alpha-cristobalite SiO2 [P41212], (100) surface, 7.6 Å film / non-SCC DFTB (tight binding) / surface energy γ 0.56 J/m² [measured: SiO2 (amorphous): mean surface energy = 0.259 J/m² (296 K, surface in air, HF solution calorimetry)]
CrB-type nickel monoboride(001), 6.0 Å thick / DFT (PBE) / surface energy γ 2.50 J/m²
C40 niobium disilicide(0001) [P6422, No. 181], 11.0 Å thick / DFT-LDA (remark: doubtful: it includes the strain energy of another functional's geometry) / surface energy γ 2.64 J/m²
lithium aluminate (LiAlO2) [P41212, No. 92], (001) surface plane, 14.1 Å thick / rigid-ion Morse (force field) / surface energy γ 2.00 J/m²